DFT results

| formula | symmetry | system | theory | ionization energy [eV] | lab value |
|---|---|---|---|---|---|
| Bi₂Sr₂O₅(001) slab | P2₁/m, No. 11 | terminated by Bi over 2 O, from the bulk band edges | r2SCAN | 4.86 | - |
| TiBa₃S₅(101) slab | I4/mcm, No. 140 | terminated by half a layer of S over Ba, from the bulk band edges | HSE06 | 5.55 | - |
| CoMgSrF₆(101̄0) slab | P3̄1c, No. 163 | terminated by Co (out of MgCo) over half a layer of F, half a layer of F, Mg (out of MgCo) and Sr₂F₄, from the bulk band edges | r²SCAN+U | 6.11 | - |
| open-framework Si (Si24) | Cmcm | (011) surface, ending in Si over Si and Si, from the bulk band edges | HSE06 | 4.94 | Si (Fd-3m): ionisation energy 5.17 eV |
| parawollastonite (CaSiO₃) | - | (102̄) facet, terminated by O (out of Ca₂O) over 2 Ca (out of Ca₂O) and O, from the bulk band edges | HSE06 | 6.84 | - |
| full-Heusler SnTiRu₂(100) slab | - | terminated by half a layer of Ru over TiSn, from the bulk band edges | HSE06 | 3.05 | - |
| Sr₅BaO₆(111) slab | C2/m, No. 12 | terminated by Sr₂O₂ over BaSrO₂, from the bulk band edges | r2SCAN | 3.71 | - |
| Cu₃PSe₄(001) slab | I4̄2m, No. 121 | terminated by half a layer of Cu over 2 Se, from the bulk band edges | r2SCAN | 4.59 | - |
| ordered AgTe₀.₅S₁.₅(010) slab | Cc, No. 9 | terminated by S over Ag, from the bulk band edges | HSE06 | 6.53 | - |
| CaIn2O4 | Fd-3m | (100) surface, ending in half a plane of Ca over 2 O, from the bulk band edges | r2SCAN | 5.88 | - |
| Cu₃PO₄(101̄2) slab | P3̄m1, No. 164 | terminated by 2 Cu (out of Cu₂O₂) over O, 2 O (out of Cu₂O₂) and Cu, from the bulk band edges | HSE06 | 5.64 | - |
| IrZnLa₂O₆(010) slab | P2₁/c, No. 14 | terminated by half a layer of O over half a layer of O, La, O, ZnIr, O, La, 2 O, 2 O and La, from the bulk band edges | r2SCAN | 4.35 | - |